Calculated properties

[harmonic transition-state theory on optB88-vdW//rev-vdW-DF2] O3* → O2* + O* on Ru(10-15) (remark: the same calculation in rev-vdW-DF2 missed its lab check on barriers; it probably has a faster way to split; no saddle, as the path falls straight to the products; further bonds break past the saddle): 200 °C forward rate constant, log10(k/s⁻¹) = 10.1, 300 °C forward rate constant, log10(k/s⁻¹) = 10.5, 400 °C forward rate constant, log10(k/s⁻¹) = 10.7, log10 of the reverse rate constant in s⁻¹ at 300 °C, per site at unit coverages = -18.1, log10 of the reactive sticking coefficient at 300 °C = 0.0